DFT results

Compound & Space group & Theory & Result & expt. \\
\hline
AlLa2O6Ru & C2/m, monoclinic & PBE & crystallographic density Dx 6.973 g/cm3; nearest-neighbor distance averaged over all atoms 2.030 Å; cell parameter a 9.571 Å; lattice parameter b 5.464 Å; cell parameter along the c axis 5.603 Å; β (conventional cell) 125.3 degrees & - \\
Eu3CdO4 & Pm-3m & PBE & crystallographic density Dx 8.202 g/cm3; nearest-neighbor distance averaged over all atoms 2.520 Å; cell parameter a 5.040 Å; average distance from the Cd site to its 6 nearest neighbors 2.520 Å & - \\
CaO6PbTi2 & P4/mmm, tetragonal & PBEsol & crystallographic density Dx 6.239 g/cm3; nearest-neighbor distance averaged over all atoms 2.087 Å; cell parameter a 3.878 Å; cell parameter along the c axis 7.768 Å; average distance from the Ca site to its 12 nearest neighbors 2.703 Å & - \\
Al3As2N & P3m1, trigonal & PBE & crystallographic density Dx 3.595 g/cm3; nearest-neighbor distance averaged over all atoms 2.194 Å; cell parameter a 3.749 Å; cell parameter along the c axis 18.58 Å; average distance from the N site to its 4 nearest neighbors 2.138 Å & - \\
wurtzite SeZn & P63mc, hexagonal & PBE & crystallographic density Dx 5.099 g/cm3; nearest-neighbor distance averaged over all atoms 2.479 Å; cell parameter a 4.043 Å; cell parameter along the c axis 6.640 Å; average distance from the Se site to its 4 nearest neighbors 2.481 Å & density = 5.26 g/cm³ (wurtzite, 300 K), a = 4.003, c = 6.54 Å (wurtzite) \\
PdPtP & P-62m & PBEsol & crystallographic density Dx 12.72 g/cm3; nearest-neighbor distance averaged over all atoms 2.367 Å; cell parameter a 6.353 Å; cell parameter along the c axis 3.725 Å; average distance from the Pt site to its 12 nearest neighbors 2.749 Å & - \\
O8SiSn2Ti & Cmm2, orthorhombic & PBEsol & crystallographic density Dx 5.774 g/cm3; nearest-neighbor distance averaged over all atoms 1.886 Å; cell parameter a 6.463 Å; lattice parameter b 6.491 Å; cell parameter along the c axis 6.051 Å; average distance from the Ti site to its 6 nearest neighbors 1.963 Å & - \\
CsCl-type CoTi & - & PBE & crystallographic density Dx 6.670 g/cm3; nearest-neighbor distance averaged over all atoms 2.585 Å; cell parameter a 2.985 Å; average distance from the Ti site to its 8 nearest neighbors 2.585 Å & a = 2.994 Å (cubic) \\
Ge2Sb2Se5 & Cm, monoclinic & r²SCAN & crystallographic density Dx 5.425 g/cm3; nearest-neighbor distance averaged over all atoms 2.615 Å; cell parameter a 12.71 Å; lattice parameter b 5.704 Å; cell parameter along the c axis 8.976 Å; β (conventional cell) 132.5 degrees & - \\
GaP & P63/mmc & LDA & crystallographic density Dx 5.144 g/cm3; nearest-neighbor distance averaged over all atoms 2.534 Å; cell parameter a 3.533 Å; cell parameter along the c axis 6.016 Å; minimum pair distance r_min around Ga sites 2.534 Å & GaP (zincblende, F-43m): density = 4.13 g/cm³ (300 K) \\
Ag3Pt3Si2 & Pmmm, orthorhombic & PBEsol & crystallographic density Dx 13.26 g/cm3; nearest-neighbor distance averaged over all atoms 2.677 Å; cell parameter a 3.886 Å; lattice parameter b 4.072 Å; cell parameter along the c axis 7.635 Å; average distance from the Ag site to its 12 nearest neighbors 2.788 Å & - \\
Re2S3Se & R3m & PBE+D3(BJ) & crystallographic density Dx 8.678 g/cm3; nearest-neighbor distance averaged over all atoms 2.414 Å; cell parameter a 3.145 Å; cell parameter along the c axis 36.70 Å; average distance from the Re site to its 6 nearest neighbors 2.436 Å & - \\